Computed values

SiC (#186), substitutional Ge on the Si site at the (5,3) triple Shockley stacking fault on the (0001) plane, 4H structure, stacking in Zhdanov notation toward the Si-polar face, net charge 0, ΔE = E(site) − E(bulk h site) | PBEsol on rescaled r2SCAN geometries (VASP) (remark: not checked against measurements) | E_site (cubic stacking, 0.9 Å from the fault midplane toward the anion face) 0.019 eV | relative energy of the site with local hexagonal stacking 1.6 Å from the fault midplane on the cation-face side -0.001 eV